First-principles data

At the r²SCAN, from the optical spectrum level, La2Zn17 (space group R-3m, #166) shows a plasma energy of the free electrons of 4.06 eV. At the r²SCAN, from the optical spectrum level, CdIn (space group R-3m) shows a plasma energy of the free electrons of 9.13 eV. At the r²SCAN, from the optical spectrum level, CuZnSe2 (space group R3m) shows a plasma energy of the free electrons of 3.06 eV. According to r²SCAN, from the optical spectrum, Ho2Mg3Ga6Al9 (space group R-3m, #166) has a plasma energy of the free electrons of 5.47 eV. At the r²SCAN, from the optical spectrum level, BaHf2N3 (space group P-3m1) shows a plasma energy of the free electrons of 4.39 eV. According to r²SCAN, from the optical spectrum, AlTi4Si2N8 (space group P63mc, #186) has a plasma energy of the free electrons of 3.63 eV. At the PBEsol, from the optical spectrum level, La4Ir6O19 (space group I23) (wavelength: 633, thickness: 10) shows a plasma energy of the free electrons of 1.55 eV. According to r²SCAN, from the optical spectrum, PdPt2Al6 (space group P-3m1, #164) has a plasma energy of the free electrons of 7.56 eV. According to r²SCAN, from the optical spectrum, NiPtAl2Si2 (space group P-4m2, #115) has a plasma energy of the free electrons of 6.18 eV. According to r²SCAN, from the optical spectrum, YSiS (space group P31m, #157) has a plasma energy of the free electrons of 2.44 eV. According to r²SCAN, from the optical spectrum, Ta2Tl2CS2 (space group R-3m, #166) (wavelength: 633, thickness: 10) has a plasma energy of the free electrons of 5.78 eV. According to r²SCAN, from the optical spectrum, Na5Ca3SbN (space group P4mm, #99) (wavelength: 800, thickness: 10) has a plasma energy of the free electrons of 2.67 eV. According to r²SCAN+rVV10, from the optical spectrum, La3Al2O7 (space group I4/mmm, #139) has a plasma energy of the free electrons of 1.91 eV. At the r²SCAN, from the optical spectrum level, 3R-Ta2CS2 shows a plasma energy of the free electrons of 4.24 eV. At the r²SCAN+rVV10, from the optical spectrum level, Pt3S2 (space group Immm) shows a plasma energy of the free electrons of 4.15 eV. According to r²SCAN+rVV10, from the optical spectrum, YTe3 (space group P21/m, #11) (wavelength: 795, thickness: 10) has a plasma energy of the free electrons of 2.64 eV. According to r²SCAN, from the optical spectrum, B2 PdIn has a plasma energy of the free electrons of 7.99 eV. According to r²SCAN, from the optical spectrum, KLiMgSbP (space group P4/nmm, #129) has a plasma energy of the free electrons of 4.86 eV. At the r²SCAN, from the optical spectrum level, TaSe3 (space group P21/m, #11) shows a plasma energy of the free electrons of 1.55 eV. According to r²SCAN, from the optical spectrum, Y3GeSi5 (space group P-62m) has a plasma energy of the free electrons of 6.41 eV. At the r²SCAN+D4, from the optical spectrum level, LiZrTe2 (space group P-3m1) shows a plasma energy of the free electrons of 3.68 eV. At the r²SCAN, from the optical spectrum level, MgGe (space group P4/mmm) shows a plasma energy of the free electrons of 10.13 eV. According to r²SCAN, from the optical spectrum, MgCuSn (space group F-43m, #216) has a plasma energy of the free electrons of 7.12 eV. According to PBEsol, from the optical spectrum, PtAu2Al6 (space group Immm, #71) (wavelength: 633, thickness: 10) has a plasma energy of the free electrons of 7.50 eV.